formula; space group; functional; result
CaOs4B4; P42/n; r²SCAN, with independent particles; "imaginary part of the film's refractive index at 193 nm 2.02; optical constant n of the film at a wavelength of 193 nm 1.89; layer thickness d (OD = 3, λ = 193 nm) 53 nm"
SbOCl; P2₁/c, #14; r²SCAN+rVV10 with the gap of HSE06, with independent particles; "imaginary part of the film's refractive index at 193 nm 1.52; optical constant n of the film at a wavelength of 193 nm 2.34"
Ir₃Ge; I4/mcm, #140; r²SCAN, with independent particles; "imaginary part of the film's refractive index at 193 nm 2.07; optical constant n of the film at a wavelength of 193 nm 1.69; layer thickness d (OD = 3, λ = 193 nm) 52 nm"
Ba₂LuTaS₆; P2₁/c, #14; r²SCAN with the gap of HSE06, with independent particles; "imaginary part of the film's refractive index at 193 nm 1.19; optical constant n of the film at a wavelength of 193 nm 2.15"
CaAl2C2; Pnma; r²SCAN with the gap of HSE06, with independent particles; "imaginary part of the film's refractive index at 193 nm 2.15; optical constant n of the film at a wavelength of 193 nm 2.38"
Mg₃GaN₃; R3m, #160; r²SCAN with the gap of HSE06, with independent particles; "imaginary part of the film's refractive index at 193 nm 1.08; optical constant n of the film at a wavelength of 193 nm 2.42"
MnTi2O5; P-1; r²SCAN+U with the gap of HSE06, with independent particles; "imaginary part of the film's refractive index at 193 nm 1.24; optical constant n of the film at a wavelength of 193 nm 2.19"
Sb₈O₈BrCl₃F₄; Pm, #6; r²SCAN+rVV10 with the gap of HSE06, with independent particles; "imaginary part of the film's refractive index at 193 nm 1.00; optical constant n of the film at a wavelength of 193 nm 2.10"
Fe₇TaO₁₂; P1, #1; r²SCAN with the gap of HSE06, with independent particles; "imaginary part of the film's refractive index at 193 nm 1.26; optical constant n of the film at a wavelength of 193 nm 2.05"
La₂SnO₂S₂; R-3m, #166; r²SCAN with the gap of HSE06, with independent particles; "imaginary part of the film's refractive index at 193 nm 2.21; optical constant n of the film at a wavelength of 193 nm 1.72"
Ta6InSn; Pm-3; r²SCAN, with independent particles; "imaginary part of the film's refractive index at 193 nm 2.19; optical constant n of the film at a wavelength of 193 nm 1.82; layer thickness d (OD = 3, λ = 193 nm) 49 nm"
3R-CuAlO₂; -; r²SCAN+U with the gap of HSE06, with independent particles; "imaginary part of the film's refractive index at 193 nm 1.40; optical constant n of the film at a wavelength of 193 nm 1.39"
La₄O₄TeSe; Cmmm, #65; r²SCAN+rVV10 with the gap of HSE06, with independent particles; "imaginary part of the film's refractive index at 193 nm 1.17; optical constant n of the film at a wavelength of 193 nm 2.34"
Sr₂La₃Nb₃O₁₄; C2, #5; r²SCAN with the gap of HSE06, with independent particles; "imaginary part of the film's refractive index at 193 nm 1.15; optical constant n of the film at a wavelength of 193 nm 2.23"
GeNbSbO6; P3; r²SCAN+rVV10 with the gap of HSE06, with independent particles; "imaginary part of the film's refractive index at 193 nm 1.37; optical constant n of the film at a wavelength of 193 nm 2.35"
TaCuSi; P4/nmm; r²SCAN, with independent particles; "imaginary part of the film's refractive index at 193 nm 2.29; optical constant n of the film at a wavelength of 193 nm 2.02; layer thickness d (OD = 3, λ = 193 nm) 46 nm"